V_Ga near the interface of HfO2 with the (0001) face of GaN, 1.6 Å into GaN from interface 2, N-polarity (000-1) face of GaN touching HfO2, 4 bonds to N
functional: HSE06 hybrid DFT
remark: one site in one model; the defect moves or rebonds away from this site; this method missed its lab check
isotropic N-14 hyperfine coupling of the atom with the most spin (charge state +4): 53.2 MHz

V_Ga near the interface of Al2SiO5 with the (0001) face of GaN, 0.8-Å depth in GaN relative to interface 1, (0001) (Ga-polar) GaN face adjoining Al2SiO5, bonded to 3 N plus 1 O atoms
functional: HSE06 hybrid DFT
remark: one site in one model; a broken-symmetry spin state; this method missed its lab check
isotropic N-14 hyperfine coupling of the atom with the most spin (charge state 0): 33.5 MHz

V_O with NH added, near the amorphous SiO2/amorphous InGaZnO4 interface, 0.3 Å from interface 1 on the amorphous SiO2 side
functional: HSE06 hybrid DFT
remark: one site in one model; the passivant doesn't stay bonded at the defect; this method missed its lab check
isotropic N-14 hyperfine coupling of the atom with the most spin (charge state +3): 22.0 MHz

O vacancy with 2 N in place of 2 O beside it near the interface of orthorhombic Hf0.5Zr0.5O2(100) on amorphous Al2O3, 0.0 Å from interface 1 on the amorphous Al2O3 side
functional: HSE06 hybrid DFT
remark: one site in one model; involves a charge at which two N have bonded as N2 or its anion; this method missed its lab check
isotropic N-14 hyperfine coupling of the atom with the most spin (charge state +5): 16.6 MHz

nitrogen substituting for oxygen near the interface of amorphous Al2O3 on amorphous InGa3Zn2O8, mixed Ga/In/Zn coordination (1/2/1), 6.3 Å inside a-InGa3Zn2O8 from interface 1
functional: HSE06 hybrid DFT
remark: one site in one model; its depth differs with its charge; this method missed its lab check
isotropic N-14 hyperfine coupling of the atom with the most spin (charge state +2): 30.0 MHz

oxygen-vacancy–nitrogen complex near the interface of an amorphous HfO2 film on amorphous In3GaZn2O8, 0.5 Å from interface 2 on the amorphous In3GaZn2O8 side
functional: HSE06 hybrid DFT
remark: one site in one model; this method missed its lab check
isotropic N-14 hyperfine coupling of the atom with the most spin (charge state +4): 47.8 MHz

oxygen-vacancy–nitrogen complex near the interface of an amorphous Al2O3 film on amorphous InGaZnO4, 1.5 Å from interface 1 on the amorphous InGaZnO4 side
functional: HSE06 hybrid DFT
remark: one site in one model; the defect moves or rebonds away from this site; this method missed its lab check
isotropic N-14 hyperfine coupling of the atom with the most spin (charge state +4): 46.3 MHz

N on O's site near the interface of Al2O3 on Al0.25Ga0.75N(0001), 2.9 Å into the amorphous Al2O3 from interface 2, the N face, (000-1), of Al0.25Ga0.75N against Al2O3, at a site bonded to 3 Al
functional: HSE06 hybrid DFT
remark: one site in one model; this method missed its lab check
isotropic N-14 hyperfine coupling of the atom with the most spin (charge state 0): 31.4 MHz

N_O defect near the interface of SiO2 with the polar faces of Al0.25Ga0.75N, 1.2 Å into amorphous SiO2 from interface 2 (N face, (000-1), of Al0.25Ga0.75N), site bonded to 2 Si
functional: HSE06 hybrid DFT
remark: one site in one model; this method missed its lab check
isotropic N-14 hyperfine coupling of the atom with the most spin (charge state +2): 31.4 MHz

Al vacancy near the Si3N4/Al0.25Ga0.75N interface, polar faces of Al0.25Ga0.75N, IF 1, metal-face (0001) Al0.25Ga0.75N against Si3N4, depth 5.8 Å in Al0.25Ga0.75N, NN: 4 N
functional: HSE06 hybrid DFT
remark: one site in one model; this method missed its lab check
isotropic N-14 hyperfine coupling of the atom with the most spin (charge state -1): 18.9 MHz

Al on Si's site near the interface of SiO2 on Si3N4, 1.1 Å into the amorphous SiO2 from interface 2, at a site bonded to 1 N + 3 O
functional: HSE06 hybrid DFT
remark: one site in one model; this method missed its lab check
isotropic N-14 hyperfine coupling of the atom with the most spin (charge state 0): 22.8 MHz

oxygen-vacancy–nitrogen complex near the interface of an amorphous HfO2 film on amorphous SiO2, 1.2 Å from interface 1 on the amorphous HfO2 side
functional: HSE06 hybrid DFT
remark: one site in one model; this method missed its lab check
isotropic N-14 hyperfine coupling of the atom with the most spin (charge state +4): 45.7 MHz